First-principles data

Calculations on CsBiO3 (Pm-3m) (using the RbBiO3 cell parameters) with PET-OMat-S (machine-learned potential) yield a shear modulus (VRH average) of 69.58 GPa, an E_Hill of 169.9 GPa, a C11 of 219.6 GPa, a C12 of 42.67 GPa, a C44 of 59.22 GPa and a Poisson's ratio ν_H in the Hill approximation of 0.221. Calculations on MgZnSe2 (P3m1) (-1.6% biaxial strain in the (0001) plane) with PET-OMAD-S+D3(BJ) (machine-learned potential) (remark: without LO-TO splitting) yield an ω_max(Γ) of 314 cm^-1. With DFT (PBEsol), we obtain for 15R-SiC (shear strain of +1.5% between the [0001] and [11-20] directions) an orientationally averaged effective hole mass (harmonic average) of 0.688 m0, an energy relative to the unstrained structure of 1.151 meV per atom and a shear stress of 2.375 GPa. Measurements on unstrained SiC (α, P63mc) find a hole mass of 1 m_e (weighted average). With DFT (r2SCAN), we obtain for CsSnClIBr (P4/mmm) (uniaxially strained by +2.4% along [100]) an effective mass of electrons of 0.11 m0. With MS2, we obtain for hexagonal GeSb4Te7 (P-3m1) (remark: doubtful: it includes the strain energy of another functional's geometry) a heat of formation of -0.1 eV per atom. In experiments on it, the formation enthalpy is -135.32 kJ/mol (layered tetradymite-like, 298 K, silver-saturated, extrapolated from 455-505 K, EMF of galvanic cells). Calculations on Li2TaOF5 (P31) with DFT (LDA) yield an effective mass of electrons of 7.17 m0. With DFT (r2SCAN), we obtain for K2Na3Br5 (I4/mmm) a computed minimum vertical band gap of 4.803 eV. Calculations on LaBiAl2O6 (Fm-3m) with DFT (PBEsol) yield a heat of formation of -2.8 eV per atom.